| Crystal | Case | Method | Remark | Shortest bond length Al-Al [Å] | Longest bond length Al-Al [Å] | Bond length Al-Zn (to the adsorbate) [Å] |
|---|---|---|---|---|---|---|
| pristine aluminum (111) substrate | surface Al atom (bonded to 9 Al, and to Zn of the adsorbate; 0.1 Å above the adsorbate-free surface's top heavy atom; one of 3 alike) beside reacted ZnEt2 (split into C2H5Zn (on Al) and C2H5 (on Al)), coverage 0.91 per nm² | r2SCAN+rVV10 | other products may be lower | 2.78 | 2.91 | 2.60 |